* RbFe2Bi2 [I4/mmm], (101) surface, 10.5 Å film: GGA-PBE work function φ 2.6 eV
* rock-salt yttrium bismuthide [Fm-3m, no. 225], (110) facet, 8.8 Å thin film: GGA-PBEsol work function φ 3.9 eV
* HfSnSe2Te2 [Pm, no. 6], two-dimensional crystal, thickness 1 layer: LDA (remark: doubtful) work function φ 5.2 eV
* AuCu3-type ScIn3 [Pm-3m, no. 221], (111) facet, 7.7 Å thin film: PW91 work function φ 3.8 eV
* SnMgTiTe4, two-dimensional crystal: WC (remark: doubtful) work function φ 4.9 eV
* RuNiGe2 [P21], (001) surface, 9.5 Å film: GGA-PBE work function φ 4.3 eV
* NdRh2Si2 [I4/mmm], (100) surface, 4.0 Å film: GGA-PBEsol work function φ 4.2 eV
* TiO2, (110) film, about 10 Å thick, with S for the outermost O: GGA-PBE work function φ 5.9 eV
* chromium antimony trisulfide [P3m1, no. 156], two-dimensional crystal, number of layers: 3: rev-vdW-DF2 (remark: doubtful) work function φ 5.2 eV
* CaAgZn [C2/m, no. 12], (001) facet, 5.3 Å thin film: GGA-PBEsol work function φ 2.8 eV
* PdNiGeSi [Pmn2_1, no. 31], (100) facet, 6.9 Å thin film: LDA work function φ 4.7 eV
* Pt4Pd [C2/m], (100) surface, 4.0 Å film: GGA-PBEsol work function φ 5.7 eV